First-principles data

Si: silicon with 1 C, 1 P and 1 H added, and 1 Si removed, in charge state +2, structure edbccf / r2SCAN meta-GGA / E − E_initial: -2.44 eV